Calculated properties

AM05 gives orthorhombic SiSn (space group Fmmm, No. 69) (-3.6% biaxial strain in the (010) plane) an elastic strain energy of 26.61 meV/atom and a mean in-plane stress (negative in compression) of -4.124 GPa.

PET-MAD-S 1.6 (machine-learned potential) predicts that rhombohedral InWAs3 (space group R-3c, No. 167) has an average volume per atom of 22 Å³ per atom.

PBE+D3(BJ) gives monoclinic HfSSe (space group P2/m, No. 10) (-1.5% biaxial strain in the (100) plane) a d_max from Se to its first coordination shell of 2.649 angstrom and a strain along the (100) plane normal of 0.536 %.

DFT (PBE) predicts that trigonal CrTiNbN3 (space group P3m1, No. 156) (remark: doubtful) has an average volume per atom of 10 Å³ per atom.